Calculated properties

Cs₂PbMnF₆ [Fm3̄m] by r2SCAN+U, quasi-harmonic to first order -> mean linear thermal expansivity α (r2SCAN+U, T = 300 K) 15.8 ppm/°C, r2SCAN+U mean CLTE, 300 K to 1000 K 16.7 ppm/°C, average Grüneisen parameter at 300 K (r2SCAN+U) 1.29, isochoric thermal pressure coefficient γV at 300 K from r2SCAN with a Hubbard U correction 2.62 MPa/K
BeMnF4 [I41/amd] by r2SCAN+U, quasi-harmonic to first order -> mean linear thermal expansivity α (r2SCAN+U, T = 300 K) 9.9 ppm/°C, r2SCAN+U mean CLTE, 300 K to 1000 K 11.8 ppm/°C, average Grüneisen parameter at 300 K (r2SCAN+U) 0.97, isochoric thermal pressure coefficient γV at 300 K from r2SCAN with a Hubbard U correction 2.86 MPa/K
MnV2O7 [P63/m] by r2SCAN+U, quasi-harmonic to first order -> mean linear thermal expansivity α (r2SCAN+U, T = 300 K) 4.4 ppm/°C, r2SCAN+U mean CLTE, 300 K to 1000 K 6.0 ppm/°C, average Grüneisen parameter at 300 K (r2SCAN+U) 0.22